Simulation summary

substrate-free Hf0.5Zr0.5O2 film with a thickness of 10 cation layers, cut parallel to the (101) plane of the polar Pca21 crystal, clean slab, c as the polar axis, Hf layers alternating with Zr layers by r²SCAN+rVV10 (remark: not checked against measurements) -> cation layer 7–8 spacing (numbering from the +P face) 1.872 Å, cation layer 8–9 spacing (numbering from the +P face) 1.935 Å, cation layer 9–10 spacing (numbering from the +P face) 1.606 Å
t-ZrO2 (110) slab in vacuum (P42/nmc, 7 cation layers), indices based on a 3.6 × 3.6 × 5.2 Å unit cell, bare surfaces by r²SCAN+rVV10 (remark: not checked against measurements; it may have no barrier to the lower form; only metastable; the k-mesh can miss a band edge) -> mean ionization potential (IP) of the top and bottom surfaces 7.43 eV, mean of the top- and bottom-surface EAs 3.79 eV, calculated bandgap (counting any surface states) 3.65 eV
aqueous cleavage of the Si-O bond of C6H18O3Si3 (SMILES C[Si]1(C)O[Si](C)(C)[O:2][Si:1](C)(C)O1, between its mapped atoms) by acid hydrolysis with H3O⁺, 3 additional explicit water molecules, 1 M etchant, associative mechanism by ωB97M-V/C-PCM//B3LYP-D4 (remark: this method missed its lab check; the change with temperature is unreliable; probably too high, as the hydronium must stay beside the bond) -> log10 k (Eyring, per bond, k in s⁻¹, 80 °C, 1 M etchant) -2.3, log10 k (Eyring, per bond, k in s⁻¹, 160 °C, 1 M etchant) -1.2
La-doped rutile TiO2 with 2 La replacing Ti and 1 O vacancy per 8 formula units, (110) epilayer, +2% biaxial strain, most stable atomic arrangement identified, sp. gr. P1 by LDA (remark: not checked against measurements; the rutile cell is partly reconstructed; for one orientation of the dopants) -> strain energy referenced to the fully relaxed, stress-free cell 17.9 meV per formula unit, ½(σ_11 + σ_22) in the film plane (positive when tensile) 4.0 GPa